1. Ta (space group Im-3m), Ti on Ta's site at the coherent twin boundary on (112), after sliding sideways from the ideal structure: RPBE on r²SCAN geometries (remark: not checked against measurements) E_seg at the site nearest the fault plane, negative for binding -0.097 eV
2. wurtzite AlN with 16.7% Zn and 16.7% Si on the cation sublattice, no applied stress, one SQS realization with cell contents Al₃₂Zn₈Si₈N₄₈: r²SCAN+rVV10 static k value perpendicular to the c-axis at fixed strain 8.52, c-axis static dielectric constant, strain-clamped 9.68